| Formula | Space group | Case | Method | Remark | Result | experimental value |
|---|---|---|---|---|---|---|
| monoclinic InAl2P2Sb | Cm | +1.2% uniaxial strain along [100] | MN15-L | - | computed min. direct gap 1.299 eV | - |
| LaCo2In2B | P4/mmm | - | r2SCAN | - | lowest optical phonon frequency at Γ (imaginary shown as negative) 90.12 cm^-1 | - |
| tetragonal AgAuCuSbSe4 | I-4 | - | PBEsol+D3 | - | N(E) within ~0.4 eV of EF 0.423 states/eV per atom | - |
| rhombohedral Hf2V3Pt | R-3m | +1.5% uniaxial strain along [0001] | r²SCAN+D3(BJ) | - | N(E) within ~0.2 eV of EF 0.743 states/eV per atom; ΔE vs. the undeformed cell 2.617 meV/atom; uniaxial stress (+ tensile, − compressive) 3.636 GPa | - |
| tetragonal GeMoCSn | P-4m2 | - | r2SCAN | - | N(E) within ~0.2 eV of EF 0.420 states/eV per atom | - |
| rhombohedral AuAlS2 | R-3m | +2% biaxial strain in the (0001) plane, other dimensions held | r2SCAN | - | computed min. direct gap 2.526 eV | - |
| monoclinic MgSiO3 | C2/m | - | PBEsol | - | static εr 7.5 | MgSiO3 (phase not stated): static permittivity 6 (ceramic, at 1 MHz) |
| tetragonal Ba2Cu2CoO2Se2 | I4/mmm | - | PBEsol | - | bulk elastic modulus 77 GPa | - |
| cubic ordered Cr3Al0.5Ga0.5N | Fm-3m | - | HSE06 | - | ΔEf 0.41 eV atom⁻¹ | - |
| MgGe4Se5 | C2/m | - | HSE06 | - | computed min. direct gap 0.813 eV | - |
| Zr2PtSi2 | Immm | - | HSE06 | - | computed band gap Eg 0.00 eV | - |
| WPd2Ag | P4/mmm | +1.5% biaxial strain in the (001) plane | MACE-MPA-0 (machine-learned potential) | without LO-TO splitting | highest phonon wavenumber at q = 0 (without LO–TO splitting) 166 cm^-1 | - |